DFT results

Crystal; Space group; Functional; Magnetic moment per atom [μB per atom]
CoF8La2; C2/m; r²SCAN+U; 0.3
Nb5Ru4V; P4/mmm; r²SCAN; 0.0
Al2FeRh4Zn; P4/mmm; r²SCAN; 0.6
B2CeIr2; Fddd; r²SCAN; 0.2
MoO9S3; Cc; r²SCAN+U; 0.0
Rh3V2Zn; P4/mmm; r²SCAN; 0.0
Y6CoCu5; Immm; r²SCAN; 0.0
CrRu4V3; Pmmm; r²SCAN; 0.6